Simulation summary

Na3LiNp2S6 (C2/m); r2SCAN; cell volume per atom: 22.5 Å³/atom
Fe2Ni (Cmcm); r2SCAN + spin-orbit coupling; local orbital moment on Ni for spin quantisation along the a axis: 0.054 Bohr magnetons; orbital moment μL of Ni for b-axis magnetisation: 0.054 Bohr magnetons
YIr4Ge6 (I-42m); r2SCAN; nearest-neighbour Ir–Ge distance: 2.40 Å; nearest-neighbour Y–Ir distance: 3.02 Å
Ca(BF4)2 (C2/m); r2SCAN; K0: 12 GPa
BaCrSn2F8 (P-1); r2SCAN+U+rVV10; 44 component of the elastic stiffness tensor in Voigt notation: 19.7 GPa; 55 component of the elastic stiffness tensor in Voigt notation: 18.9 GPa; 66 component of the elastic stiffness tensor in Voigt notation: 20.3 GPa; 14 component of the elastic stiffness tensor in Voigt notation: -3.6 GPa; 15 component of the elastic stiffness tensor in Voigt notation: 4.7 GPa; 16 component of the elastic stiffness tensor in Voigt notation: -3.8 GPa
Sc(NO3)3 (P2_1/c); r2SCAN+rVV10; 11 component of the elastic stiffness tensor in Voigt notation: 46.6 GPa; 12 component of the elastic stiffness tensor in Voigt notation: 20.9 GPa; 13 component of the elastic stiffness tensor in Voigt notation: 16.8 GPa; 22 component of the elastic stiffness tensor in Voigt notation: 108 GPa; 23 component of the elastic stiffness tensor in Voigt notation: 17.2 GPa; 33 component of the elastic stiffness tensor in Voigt notation: 38.9 GPa
Ca4Ni2Ga3 (C2/m); r2SCAN; nearest-neighbour Ni–Ga distance: 2.43 Å; nearest-neighbour Ca–Ni distance: 2.83 Å
Zr2Mn3Ge (C2/m); r2SCAN; mean atoms-in-molecules (AIM) charge on Zr: 1.18 e; mean atoms-in-molecules (AIM) charge on Mn: -0.39 e; mean atoms-in-molecules (AIM) charge on Ge: -1.19 e
SrGaSn (P-6m2); r2SCAN; colour parameter L*: 73; redness (a*): -11; CIELAB b*: 3; chroma (C*ab): 12
ZrNbGe (Pnma); r2SCAN; mean atoms-in-molecules (AIM) charge on Zr: 1.35 e; mean atoms-in-molecules (AIM) charge on Nb: 0.29 e; mean atoms-in-molecules (AIM) charge on Ge: -1.64 e
Ag(BF4)2 (C2/m); r2SCAN+rVV10; formation energy: -2.58 eV per atom
YPd4Zn8 (I4/mmm); r2SCAN; absorption cross section per unit volume of a small sphere in water from 400 to 700 nm: 26 μm²/μm³; absorption cross section per unit volume of a small sphere in water from 700 to 1350 nm: 3.3 μm²/μm³
K3Li2ZnF8 (C2/m); r2SCAN shifted to the HSE06 gap; refractive index extrapolated to infinite wavelength: 1.46; high-frequency relative permittivity: 2.12; n at 589 nm: 1.53; birefringence Δn at long wavelengths: 0.199; 589 nm birefringence: 0.372; E_onset (direct absorption, α = 1/μm): 2.59 eV
Rb2PaI2Br4 (I4/mmm); r2SCAN+rVV10; size of the spin moment per protactinium atom with spin-orbit interaction included: 0.89 Bohr magnetons
Sr3Ga3Al2 (Cmcm); r2SCAN; ωp: 2.45 eV; root mean square (RMS) electron velocity on the Fermi surface: 4.45 ×10⁵ m/s; ρ·λ: 37.8 ×10⁻¹⁶ Ω m²; ωp,min: 1.60 eV; maximum Drude plasma frequency: 3.23 eV; ρλ along the most favorable axis: 22.1 ×10⁻¹⁶ Ω m²
Sc2MnAl (P4/mmm); r2SCAN; occupation n_3d per Sc atom: 2.0; EF-referenced center of mass of the occupied Sc 3d partial DOS: -1.57 eV; occupation n_3d per Mn atom: 5.5; EF-referenced center of mass of the occupied Mn 3d partial DOS: -3.11 eV; occupation n_3p per Al atom: 2.6; EF-referenced center of mass of the occupied Al 3p partial DOS: -2.33 eV
Sr2ZnGe2 (C2/m); r2SCAN; density of states at the Fermi level: 0.074 per eV per atom
Rb3OsCl8 (P6_3mc); r2SCAN+rVV10; Rb-site Vzz: -5.77 ×10²¹ V/m²; ηQ(Rb): 0.06; unsigned quadrupole coupling constant (QCC) of Rb: 18.6 MHz; position of the highest-frequency peak in the rubidium NQR spectrum: 9.32 MHz
AgAlCr4Se8 (F-43m); HSE06; calculated bandgap energy: 1.35 eV
Ca6TeSe5 (C2/m); r2SCAN+rVV10; formation energy: -2.25 eV per atom
NdMnO4 (I4_1/amd); r2SCAN+U shifted to the HSE06 gap; refractive index at 589 nm (E ⊥ c): 2.07; nc(589 nm): 2.27
Pd4Ag3Sb (I4/mmm); r2SCAN; ε″ (interband, 3 eV): 9.0; ε″ (interband, 5 eV): 5.5
CdGa4Sb4S (R3m); r2SCAN+rVV10; hole effective mass in the ab plane: 0.28 m0; c-axis hole effective mass: 5.2 m0
Ba3Rh3Sn (Cmcm); r2SCAN; Sn-site Vzz: 14.3 ×10²¹ V/m²; ηQ(Sn): 0.33
Fe2CrAl (P4/mmm); r2SCAN; density of states at the Fermi level: 0.77 per eV per atom
Lu2FeB6 (Pbam); r2SCAN; mean atoms-in-molecules (AIM) charge on Lu: 1.69 e; mean atoms-in-molecules (AIM) charge on Fe: 0.36 e; mean atoms-in-molecules (AIM) charge on B: -0.62 e
La3CBr5 (C2/c); r2SCAN+rVV10 shifted to the HSE06 gap; E_onset (direct absorption, α = 1/μm): 3.17 eV; calculated optical absorption onset relative to Eg: 0.16 eV; E_onset (direct absorption, α = 10/μm): 3.40 eV; direct optical absorption coefficient α at λ = 589 nm: 0.00 per μm; photovoltaic efficiency limit of a 0.5 μm film from direct optical transitions: 2.9 %
Zn3GaCr8S16 (R3m); r2SCAN; mean atoms-in-molecules (AIM) charge on Zn: 0.97 e; mean atoms-in-molecules (AIM) charge on Ga: 1.27 e; mean atoms-in-molecules (AIM) charge on Cr: 1.41 e; mean atoms-in-molecules (AIM) charge on S: -0.97 e
LaZn3Ga4 (P4/mmm); r2SCAN; average Bader volume of La: 23.0 Å^3; average Bader volume of Zn: 17.0 Å^3; average Bader volume of Ga: 19.0 Å^3
Ag3Au4Ga (I4/mmm); r2SCAN; maximum ρλ over the transport axes: 16.8 ×10⁻¹⁶ Ω m²
HoYCu2O4 (P-3m1); r2SCAN; electron density-of-states effective mass: 1.9 m0; effective DOS Nc (T = 300 K): 6.6e+19 cm^-3; spacing of the two lowest CBs: 0.48 eV; effective mass of a hole (m*h): 3.5 m0; hole DOS effective mass: 13 m0; Nv at 300 K: 1.2e+21 cm^-3
CsSrCrS4 (P2_1/m); r2SCAN+rVV10; m(Cr): 1.07 Bohr magnetons